{"formula": "wurtzite AlN", "sg": "No. 186", "case": "K(Al) center, charge +1, spin 3/2, about C3v symmetry, nucleus: N with 4 Al at 1.90 to 1.97 Å and 1 K at 2.92 Å, 3.19 Å from the atom with the most spin", "xc": "HSE06", "remark": "a state with opposed spins is lower; the ground state is unsure", "isotropic ¹⁴N hfcc [MHz]": 0.80, "axial part b of the ¹⁴N hyperfine interaction (A∥ = a_iso + 2b) [MHz]": 0.15, "¹⁴N quadrupole coupling constant e²qQ/h [MHz]": 0.24, "electric field gradient asymmetry parameter": 0.00, "Voronoi spin population of the atom [electrons]": 0.022, "s-orbital spin population in the atom's PAW sphere [electrons]": 0.001}